DD-r2SCAN run on Si2N2O [Cmc21], Al on Si's site next to F on O's site, in its lowest form at each charge (remark: the pair may not be bound; not checked against measurements) finished: (0/2-) charge transition level above the VBM = 5.87 eV, dε(0/-2)/dP, referenced to the VBM = 4 meV/GPa, pressure coefficient of EC − ε(0/-2) = 59 meV/GPa
HSE06 run on diamond cubic silicon, Au-O pair (Au(Si)–O(i)), ground-state configuration in each charge state finished: (+/0) charge transition level above the VBM = 0.30 eV, dε(+1/0)/dP, referenced to the VBM = 1 meV/GPa, pressure coefficient of EC − ε(+1/0) = -19 meV/GPa
HISS run on HfZrO4 [Pc], Mg on Hf's site next to a vacancy of O, on the O site with 2 Hf + 1 Zr neighbours at a mean 2.11 Å, net spin 0 μB at charge 0 and 1 μB at charge -1 (remark: this method missed its lab check) finished: (0/-) charge transition level above the VBM = 5.10 eV, (0/-) charge transition level below the CBM = 1.39 eV
G0W0 from r2SCAN + r2SCAN relaxation energies run on rhombohedral aluminum fluoride, S-on-F substitution (S(F)) (remark: an unsure finite-size correction; the host's gap may be too narrow; not converged with the cell's size; not checked against measurements) finished: (3+/+) charge transition level above the VBM = 4.60 eV
DD-RSH-CAM run on tetragonal ordered Mg0.5Zn0.5Se [P-4m2, #115], Na-on-Mg substitution (Na(Mg)), atomically ordered alloy (remark: a charge may not be stable; this method missed its lab check) finished: (2+/+) charge transition level above the VBM = 0.17 eV, (2+/+) charge transition level below the CBM = 3.58 eV
HSE06 run on monoclinic hafnium oxide [P21/c, #14], Ca-F pair (Ca(Hf)–F(i)), total magnetic moment 1 μB for q = -2 and 0 μB for q = -3, metastable configuration at q = -3 (remark: one charge is never the lowest (negative U)) finished: (2-/3-) charge transition level above the VBM = 2.33 eV, (2-/3-) charge transition level below the CBM = 3.39 eV
HSE06 run on β-silicon nitride, Al-Si pair (Al(Si)–Si(N)), 3-fold Si-coordinated N site, mean distance 1.73 Å, total magnetic moment 0 μB for q = 0 and 1 μB for q = -1, metastable configuration for q = -1 (remark: one charge is never the lowest (negative U); the pair isn't bound at some charges) finished: (0/-) charge transition level above the VBM = 4.28 eV, (0/-) charge transition level below the CBM = 1.48 eV
r2SCAN run on monoclinic zirconia, Ga-vacancy pair (Ga(Zr)–Va(O)), ground-state configuration in each charge state (remark: its two charges lie on unlike sites or axes; not checked against measurements) finished: (+/-) charge transition level above the VBM = 2.98 eV, dε(+1/-1)/dP, referenced to the VBM = 11 meV/GPa, pressure coefficient of EC − ε(+1/-1) = -10 meV/GPa
DD-PBE0 on r2SCAN geometries run on extra Ir atom in porous organosilicate glass (SiCOH) with two methyl groups to three Si, cell average, taking the minimum-energy configuration from each cell (remark: not checked against measurements; the glass is a bond-switching model) finished: (+/0) charge transition level above the VBM = 5.50 eV, (0/-) charge transition level above the VBM = 7.03 eV
r2SCAN with HSE06 band edges run on rutile MgF2 [P42/mnm], interstitial Pt (remark: a lower state may be missing; spin-orbit coupling matters here, and is left out; less sure for a partly filled d or f shell; the host's gap may be too narrow) finished: (+/0) charge transition level above the VBM = 5.09 eV, (+/0) charge transition level below the CBM = 4.37 eV, (0/2-) charge transition level above the VBM = 7.40 eV, (0/2-) charge transition level below the CBM = 2.07 eV
r2SCAN with HSE06 band edges run on orthorhombic ordered Mg0.5Zn0.5O [Pmc21, #26], C-on-O substitution (C(O)), ordered alloy structure, 2a position with a local environment of 2 Mg and 2 Zn, site–neighbour distances averaging 1.98 Å (remark: an unsure finite-size correction; a charge may not be stable; the host's gap may be too narrow; the carriers probably lie mostly on the host's atoms) finished: (4+/3+) charge transition level above the VBM = 1.57 eV, (4+/3+) charge transition level below the CBM = 2.30 eV, (3+/2+) charge transition level above the VBM = 1.68 eV, (3+/2+) charge transition level below the CBM = 2.18 eV
DD-RSH-CAM run on Ga3AlP4 [P-43m], F on P's site, an ordered alloy finished: (2+/0) charge transition level above the VBM = 0.98 eV, (2+/0) charge transition level below the CBM = 1.39 eV